We ran r2SCAN+rVV10 on the coincidence interface of Cu(111) with two sheets of 2H-MoS2 (19:12 supercell match, relative rotation 6.6°, with the strain (-0.2% and -0.2%) applied to MoS<sub>2</sub>) (remark: an idealized interface) and found that its closest Cu-Mo contact distance between the two sides of the interface is 3.98 Å and its closest Cu-S contact distance between the two sides of the interface is 2.30 Å.